First-principles data

At the r2SCAN meta-GGA level, VPdIr2Pt2 [Cm, #8] (periodic 2/2 multilayer) shows a mean nearest-neighbour (NN) distance of platinum for a coordination number of 12 of 2.747 Å and a mean nearest-neighbour (NN) distance of iridium for a coordination number of 12 of 2.720 Å.
According to r2SCAN meta-GGA, BiSbTe2Se2 [C2/m, #12] (periodic 2/2 multilayer) has an E_form of -0.22 eV/atom.
At the vdW-DF3-opt2 level, LaCuAu2 [Cmcm, #63] (remark: doubtful: it includes the strain energy of another functional's geometry) shows an E_form of -0.52 eV/atom.
At the HSE06 hybrid DFT level, IrRhGe2 [Pmc21] (1 + 1 superlattice) (remark: doubtful: it relaxed to a cell whose proportions differ from the given one's by over 8%) shows an E_form of -0.60 eV/atom.
According to r2SCAN meta-GGA, Nb4FeCu [P4/nbm, #125] (periodic 1/1 multilayer) has an electronic density of states near the Fermi level (within about 0.4 eV) of 0.989 states/eV per atom.
According to BEEF-vdW, Sr2SiGeO6 [Pmma, #51] (periodic 2/2 multilayer) has an E_form of -2.48 eV/atom.
At the optPBE-vdW level, SnCdTe2 [P63mc] shows an average volume per atom of 39.1 Å³ per atom.
At the r2SCAN meta-GGA level, Pt2SnGeO2 [Pc] (2 + 2 superlattice) shows a calculated electronic band gap of 0.98 eV.
According to r2SCAN meta-GGA, Rb2ZrI3Br3 [R3m, #160] (periodic 1/1 multilayer) has an average volume per atom of 40.1 Å³ per atom.
According to GGA-PBEsol, SrCaAu2Bi2 [P3m1] (1 + 1 superlattice) has an electronic density of states near the Fermi level (within about 0.4 eV) of 0.193 states/eV per atom.
At the DFT-LDA level, CrCoSi [P63/mmc] shows a magnetic moment of 0.00 μB/atom.
At the r2SCAN meta-GGA level, HfPdSi [Pnma, #62] shows an E_form of -0.98 eV/atom.